DFT results

- PdSb2 [Pnnm], +2.4% uniaxial strain along [010]: PET-OMAD-S (machine-learned potential) E(ε) − E(0) 4.286 meV atom⁻¹, longitudinal stress in uniaxial tension (+) or compression (−) 2.471 GPa
- K2PdF3Br [Amm2]: SevenNet-0 (machine-learned potential) lowest optical phonon frequency at Γ (imaginary shown as negative) 21.84 cm^-1
- Mg4ZnS5 [I-4m2]: r²SCAN ρ_calc 2.433 g/cm³, average nearest-neighbor distance ⟨d_NN⟩ 2.420 angstrom, lattice constant a 3.959 angstrom, unit cell dimension c 28.12 angstrom, mean distance between the magnesium site and the 4 closest atoms 2.445 angstrom
- Bi2S3 [C2/c]: LDA (remark: doubtful: it includes the strain energy of another functional's geometry) E_f -0.38 eV/atom [expt.: Bi2S3 (orthorhombic, Pnma): formation enthalpy -143.1 kJ/mol (298 K)]
- cristobalite-like GeSe2 [I-42d]: PBEsol V/N 26.8 Å^3/atom
- NaAuBaSe2 [P2/c]: PBEsol (remark: without LO-TO splitting) highest phonon wavenumber at q = 0 (without LO–TO splitting) 238 cm^-1
- ordered MoS0.25Te1.75 [P3m1], -3% uniaxial strain along [0001]: r²SCAN calculated band gap 0.00 eV
- TaVMn4Ga2 [I4/mmm]: LDA (remark: doubtful) magnetization M 0.54 μ_B/atom